DFT results

Task: estimate the r2SCAN+rVV10 result for Hf0.5Zr0.5O2:Be (Pca2₁, 3.12% cation-site substitution, 1.56% of O sites vacant for charge balance) ((001) epitaxial film, +2% biaxial strain, alloy modeled by one Zr16Hf15BeO63 SQS).
Answer: mean polar shift of the anions from ideal fluorite positions 0.213 Å

Q: What does r2SCAN+rVV10 give for Hf0.5Zr0.5O2:Sr (Pca2₁, 6.25% cation-site substitution, 3.12% of O sites vacant for charge balance) ((001) epitaxial film, 0% biaxial strain, alloy modeled by one Hf15Zr15Sr2O62 SQS)?
A: The mean polar shift of the anions from ideal fluorite positions is 0.276 Å.

Q: What does r2SCAN+rVV10 give for polar orthorhombic (Pca21) ZrO2 with Y on 12.5% of the cation sites, Si on 6.25% of the cation sites and compensating vacancies on 3.12% of the O sites (stress-free, one quasi-random Zr26Y4Si2O62 cell)?
A: The mean polar shift of the anions from ideal fluorite positions is 0.229 Å.

Q: What does r2SCAN+rVV10 give for ZrO2:Be (Pca2₁, 3.12% cation-site substitution, 1.56% of O sites vacant for charge balance) ((001) epitaxial film, +2% biaxial strain, alloy modeled by one Zr31BeO63 SQS)?
A: The mean polar shift of the anions from ideal fluorite positions is 0.234 Å.